Relaxed structures from a DFT study of interstitial N at the threading screw (c-type) dislocation in AlN (P63mc)

They can include metastable forms and reference structures, such as a clean host or a free molecule. Learned potentials proposed many of the starting structures, and made any amorphous part.

The defect in the dipole's cell (Al336N337, charge +1), relaxed in r2SCAN:
673
Lattice="17.0646 -18.8737 2.4891 20.2065 18.8737 -2.4891 0 0 9.9566" pbc="T T T"
N 26.644 11.684 -1.418
N 17.374 11.675 -1.305
N 15.83 14.336 -1.26
N 20.46 11.691 -1.191
N 23.553 11.694 -1.231
N 18.905 14.405 -1.068
Al 14.23 9.886 -1.008
N 22.005 14.403 -1.032
Al 26.668 9.885 -0.879
Al 15.802 7.22 -0.818
Al 25.108 7.199 -0.764
Al 17.353 9.881 -0.751
Al 15.793 12.54 -0.79
N 20.443 17.105 -0.766
Al 23.56 9.89 -0.692
Al 25.119 12.581 -0.671
Al 17.349 4.502 -0.559
Al 18.902 7.187 -0.645
Al 22.008 7.188 -0.627
Al 20.455 9.885 -0.646
Al 18.901 12.581 -0.6
Al 22.009 12.583 -0.562
Al 20.453 4.493 -0.474
Al 23.561 4.489 -0.538
Al 17.336 15.262 -0.459
Al 20.453 15.273 -0.362
Al 18.903 1.806 -0.239
Al 22.008 1.801 -0.236
N 34.321 1.804 -0.22
N 4.907 4.506 -0.1
Al 1.79 0.884 0.107
Al 4.892 0.885 0.1
N 7.978 4.617 0.102
Al 14.118 -0.923 0.196
Al 35.937 0.878 0.16
N 30.982 1.732 0.163
N 9.333 2.077 0.176
N 32.811 4.488 0.211
Al 26.53 -0.983 0.267
Al 7.937 0.931 0.256
Al 32.756 0.856 0.284
N 9.599 7.213 0.407
Al 15.767 -3.581 0.491
Al 25.06 -3.62 0.515
Al 6.451 3.598 0.488
N 11.068 -4.501 0.601
Al 29.605 -1.494 0.606
N 11.16 4.506 0.592
N 11.159 9.909 0.554
N 29.756 -4.518 0.71
Al 11.064 1.503 0.674
N 29.725 4.56 0.654
Al 12.667 -3.527 0.823
Al 7.979 6.352 0.813
N 12.711 7.21 0.766
Al 26.595 -6.36 0.897
Al 31.298 3.586 0.927
Al 9.447 3.774 0.887
N 28.181 7.206 0.866
N 14.258 9.912 0.894
Al 28.052 -3.79 0.952
N 12.876 1.962 1.038
N 26.629 9.885 1.021
N 7.979 -4.484 1.059
N 31.405 -1.931 1.101
N 14.284 4.555 1.098
N 26.554 4.568 1.067
N 15.818 7.214 1.083
N 25.063 7.216 1.134
N 17.362 9.901 1.147
N 15.808 12.61 1.104
Al 11.133 -6.283 1.178
N 9.562 -1.735 1.227
Al 11.119 6.306 1.172
N 23.535 9.905 1.209
N 25.09 12.6 1.232
Al 9.573 -8.987 1.315
Al 29.736 -6.303 1.297
N 28.074 1.939 1.296
N 17.349 4.473 1.342
Al 29.792 6.341 1.278
N 18.902 7.182 1.255
N 21.99 7.187 1.274
Al 12.674 9.003 1.328
N 20.45 9.895 1.254
N 18.907 12.607 1.299
N 21.996 12.605 1.338
N 4.901 -4.474 1.354
N 20.444 4.472 1.428
N 23.531 4.483 1.363
N 17.358 15.312 1.432
Al 9.566 -3.615 1.514
N 6.427 -1.772 1.535
Al 28.178 3.821 1.459
Al 28.22 9 1.46
Al 14.222 11.7 1.497
N 20.45 15.305 1.536
Al 8.017 -6.297 1.551
Al 29.682 0.997 1.627
N 15.774 1.748 1.576
N 25.043 1.789 1.565
Al 12.706 3.682 1.56
Al 14.237 6.345 1.579
Al 26.635 6.352 1.63
Al 15.787 9.009 1.633
Al 31.315 -3.638 1.657
N 3.346 -1.769 1.684
N 34.373 -1.757 1.701
N 18.884 1.767 1.663
N 21.985 1.769 1.668
Al 25.097 9.003 1.715
Al 26.652 11.66 1.666
Al 17.335 6.296 1.815
Al 23.546 6.303 1.848
Al 18.894 8.987 1.807
Al 21.999 8.991 1.835
Al 17.343 11.688 1.77
Al 23.553 11.69 1.849
Al 15.771 14.392 1.784
Al 6.469 -3.607 1.922
Al 15.775 3.606 1.913
Al 25.095 3.633 1.936
Al 20.444 6.291 1.909
Al 20.449 11.685 1.886
N 17.302 -0.931 1.986
N 20.414 -0.926 1.973
N 23.494 -0.928 2.003
N 1.785 0.924 2.008
N 4.894 0.932 2.006
Al 18.892 14.379 2.013
Al 22.004 14.38 2.046
Al 3.358 -3.6 2.089
N 14.096 -0.976 2.116
N 26.468 -0.934 2.123
N 29.294 -0.65 2.097
N 7.943 0.945 2.121
N 35.935 0.926 2.055
Al 18.885 3.599 2.069
Al 21.993 3.601 2.077
Al 7.879 -0.882 2.23
Al 10.667 -0.71 2.208
Al 14.14 0.946 2.184
Al 26.516 0.866 2.168
N 32.75 0.957 2.194
N 18.856 -14.382 2.344
N 18.869 -3.615 2.255
N 21.98 -3.616 2.272
Al 32.709 -0.98 2.314
Al 4.891 -0.909 2.347
Al 17.319 0.909 2.331
Al 23.52 0.912 2.347
Al 20.445 17.07 2.303
N 15.728 -14.386 2.442
N 20.427 -6.3 2.438
N 15.753 -3.619 2.386
N 25.083 -3.625 2.422
Al 1.795 -0.91 2.396
Al 35.945 -0.916 2.408
Al 20.43 0.908 2.36
N 10.975 1.006 2.437
N 6.47 3.624 2.394
N 17.307 -11.696 2.522
N 20.42 -11.684 2.491
N 18.87 -8.996 2.522
N 17.317 -6.304 2.49
N 23.543 -6.307 2.536
N 23.521 -11.645 2.61
N 15.763 -9.008 2.634
N 21.978 -8.982 2.556
N 14.194 -11.688 2.697
N 25.103 -8.987 2.74
N 14.21 -6.339 2.69
N 12.638 -3.68 2.728
Al 15.74 -1.769 2.724
Al 18.862 -1.785 2.659
Al 21.955 -1.787 2.672
Al 3.345 1.781 2.688
N 9.553 3.701 2.747
N 8.025 6.332 2.713
N 26.655 -6.297 2.799
N 28.174 -3.593 2.81
Al 25.003 -1.8 2.783
Al 34.392 1.749 2.812
Al 6.43 1.788 2.783
N 31.352 3.735 2.807
Al 17.308 -15.3 2.893
Al 20.415 -15.296 2.866
N 12.647 -8.988 2.885
Al 20.422 -4.484 2.909
Al 28.108 -1.698 2.893
Al 18.872 -12.602 3.041
N 11.088 -11.665 2.992
Al 17.325 -4.483 2.963
Al 23.519 -4.494 2.994
Al 4.904 4.485 2.976
Al 14.199 -15.305 3.064
Al 15.77 -12.603 3.144
Al 21.968 -12.587 3.086
Al 17.33 -9.904 3.148
Al 20.424 -9.892 3.111
Al 18.878 -7.19 3.07
Al 21.972 -7.183 3.098
N 11.086 -6.3 3.079
Al 9.492 1.855 3.053
N 11.161 6.284 3.072
Al 23.515 -9.868 3.227
N 9.536 -8.985 3.214
Al 15.789 -7.209 3.193
N 29.782 -6.236 3.199
Al 14.243 -4.537 3.174
Al 7.976 4.526 3.233
N 29.764 6.341 3.172
N 12.712 8.982 3.227
Al 14.23 -9.894 3.327
Al 25.075 -7.189 3.281
Al 26.612 -4.483 3.275
Al 12.726 -1.956 3.314
Al 31.496 1.991 3.334
N 28.124 3.913 3.341
Al 32.931 4.555 3.283
Al 12.671 -12.587 3.386
N 9.424 -3.721 3.384
N 29.758 1.522 3.376
N 28.194 9 3.359
N 14.267 11.689 3.394
Al 26.636 -9.87 3.481
Al 12.682 -7.196 3.477
N 7.957 -6.326 3.452
Al 28.127 2.141 3.459
N 12.676 3.528 3.458
N 14.253 6.277 3.474
N 26.608 6.354 3.531
Al 9.567 7.198 3.477
N 15.81 8.982 3.531
Al 11.131 -9.879 3.622
Al 28.192 -7.168 3.596
N 31.328 -3.449 3.585
N 25.08 9.002 3.615
Al 11.127 9.899 3.631
N 26.636 11.675 3.567
Al 11.102 -4.509 3.666
Al 11.077 4.5 3.689
Al 29.817 4.556 3.729
N 17.353 6.268 3.714
N 18.911 8.971 3.707
N 22 8.982 3.737
N 17.378 11.673 3.666
N 23.55 11.701 3.75
N 15.864 14.366 3.673
Al 9.569 -7.201 3.836
Al 29.725 -4.434 3.771
N 6.427 -3.573 3.832
N 10.963 -1.371 3.8
N 15.794 3.563 3.804
N 25.106 3.601 3.841
N 20.452 6.268 3.809
N 23.54 6.279 3.751
N 20.461 11.689 3.787
Al 12.665 7.194 3.855
Al 28.226 7.216 3.937
N 18.923 14.396 3.914
N 22.014 14.405 3.947
N 3.338 -3.57 3.989
N 18.899 3.57 3.968
N 22.004 3.57 3.977
Al 14.227 9.889 3.972
N 7.901 -0.865 4.077
N 14.138 0.867 4.1
N 26.779 1.03 4.078
Al 26.663 9.883 4.105
Al 7.968 -4.59 4.175
Al 9.286 -2.051 4.209
N 4.877 -0.875 4.246
N 32.79 -0.858 4.248
N 17.326 0.877 4.225
N 23.602 0.893 4.247
Al 14.205 4.489 4.152
Al 26.639 4.606 4.213
Al 15.78 7.191 4.159
Al 25.09 7.226 4.224
Al 17.346 9.874 4.223
Al 15.808 12.556 4.167
N 20.483 17.108 4.205
N 1.789 -0.877 4.294
N 35.954 -0.87 4.297
N 20.46 0.881 4.26
Al 12.476 1.77 4.26
Al 18.891 7.182 4.331
Al 20.45 9.883 4.332
Al 23.552 9.899 4.29
Al 25.119 12.585 4.308
Al 4.901 -4.499 4.433
Al 17.323 4.491 4.417
Al 23.559 4.503 4.441
Al 21.998 7.191 4.354
Al 18.904 12.575 4.38
Al 22.009 12.586 4.418
Al 20.447 4.491 4.504
Al 17.369 15.27 4.507
N 15.814 -1.824 4.619
N 18.905 -1.81 4.558
N 22.026 -1.804 4.574
N 3.364 1.807 4.59
Al 15.72 1.802 4.597
Al 25.179 1.841 4.648
Al 20.467 15.276 4.612
Al 6.431 -1.805 4.673
N 25.175 -1.783 4.684
Al 31.26 -1.806 4.694
Al 34.384 -1.801 4.713
N 6.508 1.81 4.684
Al 18.883 1.804 4.732
Al 22.021 1.807 4.744
N 34.387 1.799 4.726
N 17.307 -15.269 4.793
N 20.421 -15.263 4.767
N 20.45 -4.498 4.81
Al 3.345 -1.805 4.767
N 28.335 -1.733 4.822
N 18.874 -12.583 4.942
N 17.337 -4.509 4.863
N 23.578 -4.493 4.897
N 9.692 1.858 4.91
N 4.93 4.496 4.878
N 14.196 -15.271 4.961
N 15.76 -12.584 5.045
N 21.985 -12.57 4.988
N 17.328 -9.902 5.048
N 20.436 -9.886 5.012
N 18.886 -7.198 4.971
N 22 -7.186 4.999
N 23.547 -9.87 5.126
N 15.79 -7.23 5.092
N 14.271 -4.614 5.07
N 12.918 -2.073 5.146
Al 17.356 -0.883 5.058
Al 20.455 -0.884 5.051
Al 23.572 -0.871 5.086
Al 1.806 0.884 5.087
Al 4.926 0.882 5.09
Al 35.968 0.876 5.14
Al 29.745 0.968 5.095
N 8.053 4.516 5.123
Al 17.301 -17.098 5.202
N 14.214 -9.88 5.228
N 25.121 -7.187 5.178
N 26.711 -4.478 5.168
Al 14.313 -0.927 5.222
Al 26.724 -0.84 5.171
Al 8.122 0.925 5.186
N 31.406 1.873 5.213
N 32.852 4.529 5.189
N 12.667 -12.532 5.282
Al 18.893 -3.58 5.334
Al 21.998 -3.58 5.349
N 29.585 -0.944 5.256
Al 32.906 0.859 5.348
Al 18.87 -14.399 5.421
N 26.674 -9.878 5.379
N 12.653 -7.201 5.379
N 9.61 7.194 5.375
Al 15.774 -14.403 5.518
N 11.1 -9.874 5.521
N 28.246 -7.178 5.493
Al 20.436 -6.28 5.516
Al 15.796 -3.595 5.452
Al 25.107 -3.575 5.511
Al 6.474 3.58 5.482
N 11.157 9.881 5.529
Al 17.332 -11.702 5.6
Al 20.424 -11.691 5.569
Al 18.883 -8.99 5.599
Al 21.977 -8.978 5.636
Al 17.342 -6.289 5.565
Al 23.539 -6.279 5.617
N 11.091 -4.5 5.565
Al 11.188 -1.495 5.649
N 11.18 4.501 5.582
N 29.74 4.473 5.635
Al 23.514 -11.669 5.697
Al 15.799 -9.004 5.715
N 9.54 -7.195 5.737
N 29.847 -4.445 5.677
Al 14.246 -11.671 5.776
Al 25.084 -8.982 5.816
Al 14.272 -6.346 5.784
Al 9.579 3.53 5.807
Al 8.017 6.293 5.783
N 12.708 7.191 5.752
N 28.196 7.19 5.836
Al 26.646 -6.282 5.865
Al 12.803 -3.768 5.856
Al 28.217 -3.545 5.871
Al 31.37 3.608 5.941
N 14.263 9.882 5.871
Al 12.687 -8.986 5.966
N 9.377 -1.955 6.021
N 14.275 4.486 6.035
N 26.648 9.893 6.004
Al 11.147 -11.656 6.084
Al 11.133 -6.297 6.144
N 7.967 -4.547 6.08
N 26.693 4.441 6.112
N 15.816 7.186 6.055
N 25.102 7.177 6.122
N 17.374 9.87 6.123
N 15.85 12.535 6.066
N 12.693 1.739 6.198
Al 11.115 6.283 6.162
Al 29.784 6.283 6.233
N 18.913 7.17 6.232
N 20.461 9.886 6.234
N 23.552 9.894 6.19
N 25.105 12.606 6.207
Al 9.578 -8.984 6.292
Al 29.746 -6.261 6.271
N 4.902 -4.467 6.333
N 23.583 4.447 6.344
N 17.357 4.472 6.32
N 22.011 7.172 6.255
Al 12.675 8.984 6.306
N 18.919 12.592 6.281
N 22.01 12.6 6.317
N 28.468 1.61 6.428
N 20.467 4.462 6.406
Al 28.231 8.988 6.437
N 17.372 15.296 6.417
Al 9.546 -3.675 6.539
N 15.828 1.774 6.501
Al 12.685 3.62 6.49
Al 14.233 6.298 6.533
Al 14.239 11.665 6.464
N 20.468 15.302 6.512
Al 8.012 -6.336 6.555
N 31.604 -1.8 6.591
N 34.512 -1.761 6.616
N 6.478 -1.743 6.569
N 25.226 1.694 6.562
N 18.917 1.766 6.634
N 22.044 1.755 6.646
Al 28.286 3.549 6.565
Al 26.686 6.289 6.604
Al 15.79 8.984 6.605
Al 26.679 11.684 6.643
Al 31.383 -3.662 6.704
N 3.369 -1.763 6.669
Al 25.12 8.987 6.691
Al 17.341 6.291 6.793
Al 23.571 6.278 6.827
Al 18.906 8.972 6.786
Al 22.013 8.981 6.813
Al 17.366 11.646 6.751
Al 23.571 11.686 6.825
Al 15.846 14.268 6.798
Al 6.477 -3.6 6.902
N 20.462 -0.928 6.95
Al 15.785 3.608 6.89
Al 25.149 3.561 6.918
Al 20.457 6.283 6.887
Al 20.463 11.677 6.865
N 17.355 -0.931 6.963
N 23.591 -0.945 6.979
N 1.8 0.928 6.989
N 4.934 0.934 6.985
N 35.937 0.932 7.05
Al 18.9 3.597 7.043
Al 18.914 14.369 6.987
Al 22.022 14.377 7.023
N 17.301 -17.068 7.104
Al 3.367 -3.596 7.071
N 26.801 -1.049 7.099
N 14.309 -0.94 7.086
Al 30.144 -0.738 7.082
N 8.146 0.98 7.107
Al 22.02 3.589 7.056
N 18.89 -3.615 7.234
N 22.004 -3.619 7.247
Al 8.112 -0.942 7.174
Al 11.575 0.726 7.177
Al 14.369 0.887 7.196
N 32.806 0.938 7.246
N 18.867 -14.383 7.323
Al 4.933 -0.906 7.33
Al 26.763 0.814 7.287
Al 17.364 0.91 7.304
Al 20.466 0.905 7.335
Al 23.596 0.893 7.321
Al 20.48 17.063 7.293
N 15.744 -14.382 7.42
N 20.436 -6.303 7.416
N 15.778 -3.623 7.358
N 25.119 -3.644 7.4
N 11.281 -0.992 7.407
Al 1.825 -0.907 7.377
Al 33.06 -0.9 7.375
Al 36.018 -0.912 7.397
N 6.488 3.619 7.378
N 17.314 -11.694 7.501
N 20.43 -11.689 7.47
N 18.875 -8.998 7.5
N 21.986 -8.993 7.535
N 17.326 -6.308 7.466
N 23.549 -6.311 7.515
N 23.543 -11.679 7.593
N 15.768 -9.004 7.616
Al 18.899 -1.785 7.64
Al 22.003 -1.79 7.648
N 29.436 1.085 7.58
N 14.204 -11.675 7.678
N 25.104 -9.004 7.713
N 14.225 -6.328 7.684
N 12.697 -3.696 7.716
Al 15.817 -1.786 7.745
Al 25.12 -1.809 7.736
Al 3.366 1.782 7.663
Al 6.499 1.77 7.718
N 9.607 3.683 7.713
N 8.035 6.337 7.675
Al 20.429 -15.298 7.844
N 26.66 -6.34 7.753
N 28.24 -3.699 7.753
Al 34.385 1.781 7.842
N 31.275 3.619 7.84
Al 17.32 -15.299 7.872
N 12.648 -8.987 7.865
Al 17.341 -4.489 7.939
Al 20.437 -4.486 7.887
Al 14.219 -15.302 8.034
Al 18.877 -12.603 8.021
N 11.093 -11.675 7.985
Al 18.884 -7.192 8.049
N 11.091 -6.278 8.046
Al 23.534 -4.495 7.977
Al 12.758 -1.849 8.019
Al 4.912 4.476 7.957
Al 15.776 -12.6 8.123
Al 21.978 -12.599 8.068
Al 17.334 -9.903 8.129
Al 20.428 -9.897 8.09
Al 21.978 -7.19 8.076
Al 31.153 1.806 8.144
N 11.163 6.301 8.063
N 29.735 6.286 8.134
Al 23.524 -9.892 8.202
N 9.541 -8.976 8.194
Al 15.798 -7.207 8.181
N 29.779 -6.31 8.171
Al 14.272 -4.523 8.201
Al 26.627 -4.545 8.225
Al 8.002 4.537 8.162
N 12.713 8.986 8.206
Al 14.233 -9.889 8.31
Al 25.076 -7.209 8.251
Al 28.15 -1.972 8.311
Al 9.518 1.959 8.299
Al 32.881 4.484 8.275
N 28.195 8.981 8.337
Al 12.687 -12.578 8.375
N 7.998 -6.272 8.45
N 9.577 -3.521 8.437
N 12.825 3.726 8.36
N 14.292 6.33 8.435
N 14.264 11.676 8.367
Al 26.634 -9.893 8.455
Al 12.684 -7.191 8.451
N 31.422 -3.776 8.547
N 28.177 3.545 8.487
N 26.64 6.28 8.494
Al 9.566 7.196 8.461
N 15.821 8.996 8.507
Al 11.128 -9.884 8.603
Al 28.185 -7.206 8.575
Al 11.146 4.511 8.648
N 25.095 8.983 8.588
Al 11.122 9.881 8.61
Al 11.175 -4.494 8.663
Al 29.777 4.522 8.73
N 17.365 6.278 8.695
N 23.551 6.261 8.726
N 18.916 8.974 8.687
N 22.006 8.978 8.714
Al 9.586 -7.189 8.827
Al 29.755 -4.547 8.775
N 6.46 -3.56 8.792
N 29.894 -1.285 8.752
N 11.283 1.377 8.777
N 25.089 3.533 8.806
N 15.822 3.576 8.8
N 20.459 6.268 8.787
Al 12.681 7.205 8.822
N 18.911 3.57 8.943
Al 28.222 7.197 8.921
N 3.359 -3.571 8.969
N 14.346 0.869 9.044
N 22.003 3.563 8.954
Al 8.049 -4.485 9.133
N 8.119 -0.863 9.089
Al 26.639 4.516 9.149
Al 31.563 -2.034 9.214
Al 9.782 -1.764 9.247
N 4.935 -0.874 9.223
N 32.989 -0.861 9.214
N 26.69 0.802 9.17
N 17.371 0.876 9.203
N 20.457 0.875 9.233
N 23.56 0.862 9.214
Al 12.961 2.055 9.182
Al 14.282 4.593 9.15
N 1.817 -0.879 9.275
N 35.996 -0.881 9.297
Al 28.265 1.819 9.295
Al 4.933 -4.491 9.408
N 18.864 -1.813 9.54
N 21.968 -1.822 9.544
N 25.032 -1.854 9.62
Al 6.538 -1.799 9.588
N 15.73 -1.811 9.647
N 3.339 1.81 9.562
N 6.434 1.827 9.614
Al 15.818 1.808 9.636
Al 25.126 1.791 9.628
N 20.428 -15.263 9.744
Al 3.385 -1.805 9.739
N 17.306 -15.265 9.772
N 17.305 -4.505 9.842
N 20.423 -4.505 9.787
Al 34.457 -1.822 9.766
N 14.185 -15.268 9.934
N 18.87 -12.582 9.92
N 23.53 -4.523 9.875
N 12.55 -1.858 9.876
N 15.753 -12.584 10.023
N 21.985 -12.579 9.967
N 17.316 -9.897 10.028
N 20.427 -9.89 9.991
N 18.87 -7.198 9.95
N 21.98 -7.198 9.976
Al 17.31 -0.882 10.047
Al 20.418 -0.888 10.028
N 23.534 -9.885 10.1
N 15.76 -7.207 10.078
N 26.592 -4.639 10.119
N 14.189 -4.518 10.092
N 27.902 -2.148 10.103
Al 23.5 -0.896 10.056
Al 17.308 -17.091 10.183
N 14.2 -9.891 10.209
N 25.083 -7.238 10.151
N 12.643 -12.584 10.274
N 12.636 -7.199 10.349
Al 18.869 -3.582 10.312
Al 21.969 -3.589 10.327
Al 18.871 -14.399 10.399
N 26.665 -9.889 10.358
Al 15.764 -14.4 10.496
Al 20.422 -11.695 10.546
N 11.091 -9.89 10.501
N 28.221 -7.211 10.48
Al 17.325 -6.284 10.547
Al 20.422 -6.284 10.494
Al 17.324 -11.7 10.578
Al 18.874 -8.991 10.578
Al 21.969 -8.986 10.611
Al 23.519 -6.3 10.59
Al 23.514 -11.678 10.667
Al 15.78 -8.996 10.693
N 9.542 -7.193 10.723
Al 14.227 -11.691 10.755
Al 25.068 -9.008 10.795
Al 14.228 -6.296 10.755
Al 12.677 -8.986 10.942
Al 11.124 -11.682 11.05
N 17.279 -17.068 12.083
